Computed values

WC predicts that hexagonal tungsten monocarbide [P-6m2] has a computed band gap of 0.00 eV. In experiments on WC (P-6m2), the band gap is 0 eV (a metal, no gap).

HISS gives Ni3Ga [I4/mmm] (+1.5% uniaxial strain along [110]) a computed band gap of 0.00 eV. Measurements on unstrained Ni3Ga (Cu3Au type, Pm-3m) find a band gap of 0 eV (a metal, no gap).

r²SCAN gives Ag2MnSiSSe3 [Cm] a computed band gap of 1.12 eV.

HSE06+D3(BJ) predicts that C18H8N4Te2 [C2/m] (ε_biax = -2% in the (001) plane) has a computed band gap of 0.00 eV.

HSE06 gives Cs2RbFeF6 [I4/m] (AFM, alternating (001) planes) a computed band gap of 5.12 eV.

GAM predicts that TiSiP [P4/nmm] has a computed band gap of 0.00 eV.

HSE06 predicts that Ba4Rh2AgAuN2 [P4/mmm] (P4/mmm site ordering, fraction of unlike pairs = 0%) has a computed band gap of 0.00 eV.

WC predicts that Ta5WMn4 [P4/mmm] has a computed band gap of 0.00 eV.

HISS predicts that Fe3Al [Fm-3m] (-3.6% uniaxial strain along [111], other dimensions held) has a computed band gap of 0.00 eV. When unstrained Fe3Al (Fm-3m) is measured, the band gap is 0 eV (metallic, no gap).

r²SCAN predicts that Au2Co2TeO6 [C2/m] (+3% biaxial strain in the (010) plane) has a computed band gap of 0.27 eV.

PBEsol gives cubic potassium cadmium trifluoride [Pm-3m] a computed band gap of 2.89 eV.

r²SCAN gives Au3In4Sn [P4mm] a computed band gap of 0.00 eV.